DFT results

SrLaGaO₄ (Cmcm) by HSE → theoretical band-gap energy 4.8 eV